Compound, Symmetry, System, Theory, ²⁷Al quadrupolar coupling constant [MHz], Voronoi spin population of the atom [electrons]
α-aluminum(III) oxide, -, "N-vacancy pair (N_{O}–V_{O}), charge 0, spin 1/2, about C1 symmetry, nucleus: Al with 5 O at 1.84 to 1.94 Å, 3.39 Å from the atom with the most spin", r2SCAN on HSE06 geometries, 6.57, 0.226
wurtzite AlN, P63mc, "O on N's site next to a vacancy of Al, charge 0, spin 1, about Cs symmetry, nucleus: Al with 4 N at 1.88 to 1.89 Å, 1.88 Å from the atom with the most spin, mean of 2 alike", PBEsol on HSE06 geometries, 2.63, 0.005